compound  space group  system  functional  remark  result
(0001)-oriented α-Al2O3 with a hydroxylated surface (15.3 bridging OH sites/nm²)  -  band of the skeletal bend at C bonded to O and Ru (mixed with the skeletal bend at Ru bonded to six C and O; the lower in wavenumber of 2 such; one mode per cell) at the reacting site after the step Ru(chd)(CO)3 → Ru(chd)(CO)2* + CO (chd = 1,3-cyclohexadiene), computational cell 1.4 nm² in area  PBEsol  not checked against measurements; the product may have lower forms; less sure, as it couples to atoms that were held  infrared intensity (per cell, field normal to the surface) 0.6 km/mol
w-aluminum nitride  -  Ti_Al–Hf_Al center, charge +1, spin 1/2, about Cs symmetry, nucleus: Ti with 4 N at 1.94 to 2.08 Å, part of the defect and with the most spin  HSE06  transition-metal guests' couplings missed their lab check; much of the isotropic part may be the PAW potential's error; the orbital term is left out, and may be large  isotropic ⁴⁷Ti hyperfine coupling a 36.8 MHz
the gas-phase reaction Os(CO)4 → Os(CO)3 + CO  -  -  ωB97M-V//PBE0-D3(BJ)  this method missed its lab check  Gibbs energy of reaction at 700 K and 1 bar 80 kJ/mol
sub-surface interstitial P below Ni(100) in its ferromagnetic state  -  1.8 × 10¹⁴ P atoms/cm², most stable position in the 2.15–4.3 Å depth range  rev-vdW-DF2  -  vibrational frequency of P in the fixed host (lowest of three modes) 411 cm⁻¹; vibrational frequency of P in the fixed host (middle of three modes) 443 cm⁻¹; vibrational frequency of P in the fixed host (highest of three modes) 454 cm⁻¹
zinc-blende aluminum arsenide  -  vanadium substitutional on Al, total magnetic moment 2 μB for q = 0 and 3 μB for q = -1  HSE06 + one-dimensional multiphonon theory  from an extrapolated curve; such values missed their lab check badly, and real capture can be far faster  direct multiphonon capture cross-section at 300 K (electron capture at charge 0) 1.4e-15 cm²; direct multiphonon capture cross-section at 150 K (electron capture at charge 0) 5.7e-16 cm²; direct multiphonon capture cross-section at 450 K (electron capture at charge 0) 2.1e-15 cm²; direct multiphonon capture coefficient at 300 K (electron capture at charge 0) 2.7e-08 cm³/s; activation energy of the capture cross-section near 300 K (electron capture at charge 0) 0.03 eV
hexagonal vanadium aluminum carbide  P6_3/mmc, #194  vacancy-mediated Mn diffusion, substituting for Al, as a complex with a vacant Al site  RPBE on r²SCAN geometries  the same calculation in r2SCAN missed its lab check  activation energy of diffusion at a fixed vacancy concentration 0.93 eV
amorphous Ga-Zn oxide (Ga:Zn = 5:1)  -  O atom (bonded to 2 Ga and 1 Zn; 3.11 Å from the defect) at interstitial H (charge +1; as a hydroxyl; nearest metals Ga at 2.3 Å, Ga at 2.4 Å, Ga at 2.7 Å, Ga at 2.9 Å and Ga at 3.1 Å)  r2SCAN  not checked against measurements; a learned potential made the glass; without the cell's charged background, about 0.2 eV higher per unit of positive charge; with the core hole its sign may differ  initial-state O 1s binding-energy shift (relative to its element's mean in the defect-free film) -0.41 eV; initial-state O 1s binding-energy shift (relative to the same atom without the defect) -0.16 eV
single N adatom on bare CoSi2(111), ending in a Si-Co-Si trilayer  -  -  r²SCAN+rVV10  -  distance to the nearest Si atom (at the easiest hop's saddle) 1.74 Å; height above the clean surface's outermost atom (at the easiest hop's saddle) -0.17 Å; Bader charge (at the easiest hop's saddle) -1.91 e; magnitude of its Hirshfeld spin moment (at the easiest hop's saddle) 0.00 μB
SiH2CH3 on N(CH3)2-covered, Si-terminated TaSi2(10-12) (N(CH3)2 coverage 3.9 nm⁻²)  -  slab area 1.53 × 10⁻¹⁴ cm² per cell  RPBE//rev-vdW-DF2  the same calculation in rev-vdW-DF2 missed its lab check on clean surfaces; the surface itself rearranges  formation energy (against CH4(g), SiH4(g) and H2(g)) 0.58 eV; change in adsorption energy from the clean surface (positive if weaker) 0.62 eV
SiO2 on biaxially strained Si0.75Ge0.25(110) (in-plane lattice constant of Si)  -  Si dangling bond (backed by three Si, a centre of the Pb family) near the interface, 0.7 Å into the Si0.75Ge0.25 from interface 2, total charge 0, reaction: Si-H + H2O → Si-OH + H2  HISS + transition-state theory with a kT/h prefactor  one path at one site in one model; the bonds that change differ from those named; the reactants have a lower arrangement; not checked against measurements  log10 of the zero-point-corrected forward rate per second (at 125 °C) -4.2; log10 of the zero-point-corrected forward rate per second (at 400 °C) 3.0
third transition state in the aqueous cleavage of the Si-O bond of Si(OSiH3)2(OH)-OH (a cluster model of SiO2) by two HF  -  3 further explicit waters, etchant at 1 mol/L, its parts already together, associative path; at this point: Si-O breaks  B3LYP-D4/C-PCM  -  Si-O distance (bond to the leaving group) 2.296 Å; magnitude of the imaginary frequency 149 cm-1
pristine Cu(100)  -  Cl atom (bonded to B, and to Cu of the surface; one of 2 alike) of intact adsorbed BCl3, at a coverage of 0.99/nm²  PBEsol ΔSCF on r²SCAN+rVV10 geometries  its lab check passed, but had no case like this  core-level Cl 2p3/2 binding energy (from the Fermi level, calibrated to one measured line) 199.22 eV